Calculated properties

[HSEsol] CrMnAs2 [Pmn21], +1% (100) biaxial strain (remark: doubtful: it relaxed to a cell whose proportions differ from the given one's by over 8%): volume = 17.3 Å³/atom
[EAM (force field)] Ag5Au3 [P2/m]: modulus of rigidity (Hill average) = 32.32 GPa, isotropic Young's modulus in the Voigt–Reuss–Hill (VRH) scheme = 88.70 GPa, ν_VRH = 0.372, isotropic aggregate VP = 3.380 km/s, shear sound speed (polycrystalline) = 1.524 km/s, Debye temperature from elastic wave velocities = 199.6 K
[GGA-PBEsol] BaV3O8 [C2/m]: volume = 15.0 Å³/atom
[BEEF-vdW] Pt2AgIn4 [R-3m]: formation enthalpy = -0.30 eV/atom
[r²SCAN] Ir3PtAg [R3m], at 2.5 GPa: volume = 14.9 Å³/atom
[optPBE-vdW] ScSbS [P4/nmm] (remark: doubtful: the k-mesh, or the interpolation on it, may be too coarse): average DOS within approximately ±0.2 eV of the Fermi level = 0.066 states/eV per atom
[r²SCAN] CuAl2PSe2 [I-4m2]: formation enthalpy = -0.75 eV/atom
[r²SCAN] Nb5Mn4Ru [P4/mmm], ε_biax = +3% in the (001) plane, all other strains zero: average nearest-neighbour interatomic distance = 2.695 Å, shortest Mn–neighbor distance in the first coordination shell = 2.672 Å, maximum first-shell bond length around manganese = 2.731 Å
[HSE] Cd6Mg2Se5Te3 [P3m1] (remark: doubtful: it includes the strain energy of another functional's geometry): formation enthalpy = -0.82 eV/atom
[CAM-B3LYP] C3H3N7O3 [P-1], -1.6% (100) biaxial strain: calculated direct gap Eg,dir = 7.476 eV
[r²SCAN] WNi7 [P-6m2]: formation enthalpy = 0.04 eV/atom
[TM] β-O, -1% (0001) biaxial strain (remark: doubtful): hole effective mass mh* harmonically averaged over directions = 4.562 mₑ
[r²SCAN] orthorhombic SiS2 [Ibam], uniaxially strained by +2% along [001], zero transverse strain: calculated VBM–CBM gap = 3.32 eV
[PET-OMat-S (machine-learned potential)] Sr2Bi2O7 [C2/m]: lowest zone-centre optic mode frequency (negative when imaginary) = -58.75 cm⁻¹
[HISS] K2NiPbO4 [P2/m], ferromagnetic (100) planes stacked antiferromagnetically (remark: doubtful: it includes the strain energy of another functional's geometry): energy with respect to the ferromagnetically initialized state = -0.35 meV per Ni atom
[PBEsol+DMFT] CrRh2Sn [I4/mmm]: calculated VBM–CBM gap = 0.00 eV